Calculations on a neutral Ge vacancy in LaCo2Ge [R-3m] (32-atom cell, from the pure elements) with MACE-MPA-0 (machine-learned potential) yield a formation energy of 2.95 eV.
With LAK, we obtain for a neutral Sc vacancy in O3-NaScO2 [R-3m] (28-atom cell, from the pure elements) (remark: doubtful: it includes the strain energy of another functional's geometry) a formation energy of 13.62 eV.
With DFT-PBE, we obtain for a neutral Se vacancy (site 2 of 2) in Pt3TeS3Se2 [Cm] (27-atom cell, from the pure elements) (remark: doubtful: it includes the strain energy of another functional's geometry) a formation energy of 1.33 eV.
With DFT-PBE, we obtain for a neutral Ga vacancy in In2GaAs2Sb [Cm] (30-atom cell, from the pure elements) (remark: doubtful) a formation energy of 2.60 eV.
Calculations on a neutral Nb vacancy defect in ordered LiTa<sub>0.5</sub>Nb<sub>0.5</sub>O<sub>3</sub> [#146] (supercell size: 40 atoms, reference: pure elements) with MACE-MPA-0 (machine-learned potential) yield a formation energy of 13.90 eV.
Calculations on a neutral P vacancy in In4AsP3 [P-43m] (32-atom cell, from the pure elements) with DFT (LDA) (remark: doubtful: it includes the strain energy of another functional's geometry) yield a formation energy of 2.87 eV.
Calculations on a neutral Au vacancy defect in Au<sub>2</sub>Pb [#227] (supercell size: 24 atoms, chemical potential limit: Pb-rich) with DFT-PBE yield a formation energy of 0.54 eV.
Calculations on a neutral P vacancy defect in InB<sub>2</sub>P<sub>2</sub>As [#119] (supercell size: 30 atoms, reference: pure elements) with DFT-PBE (remark: doubtful: it includes the strain energy of another functional's geometry) yield a formation energy of 0.87 eV.
Calculations on a neutral Nb interstitial in ordered YTa<sub>0.5</sub>Nb<sub>0.5</sub>O<sub>4</sub> [#5] (supercell size: 24 atoms, reference: pure elements) with DFT (LDA) (remark: doubtful: it includes the strain energy of another functional's geometry) yield a formation energy of 2.20 eV.
With DFT (LDA), we obtain for a neutral Sc vacancy in ScCu2AlO4 [P-3m1] (32-atom cell, from the pure elements) (remark: doubtful: it includes the strain energy of another functional's geometry) a formation energy of 11.50 eV.
Calculations on a neutral Sb interstitial in Zr<sub>4</sub>GeSb<sub>7</sub> [#6] (supercell size: 24 atoms, reference: pure elements) with MACE-MPA-0 (machine-learned potential) yield a formation energy of 4.41 eV.
With DFT-PBE, we obtain for neutral C at an interstitial site in MoN [#194] (supercell size: 32 atoms, chemical potential limit: N-rich) a formation energy of 4.13 eV.
With PW91, we obtain for a neutral Ge-on-Te antisite in alpha-GeTe [R3m] (under -1.6% of biaxial strain in the (0001) plane, 32-atom cell, Te-rich) (remark: doubtful: it includes the strain energy of another functional's geometry) a formation energy of 1.01 eV.
Calculations on a neutral S interstitial in ordered PbS<sub>0.8</sub>Se<sub>0.2</sub> [#12] (supercell size: 30 atoms, reference: pure elements) with MACE-MPA-0 (machine-learned potential) yield a formation energy of 1.14 eV.
With MACE-MPA-0 (machine-learned potential), we obtain for a neutral I vacancy defect in CsMnI<sub>3</sub> [#194] (supercell size: 30 atoms, reference: pure elements) a formation energy of 1.56 eV.
Calculations on a neutral S-on-Cu antisite in sulvanite-type Cu3TaS4 [P-43m] (32-atom cell, from the pure elements) with DFT-r2SCAN (remark: doubtful: it includes the strain energy of another functional's geometry) yield a formation energy of 1.58 eV.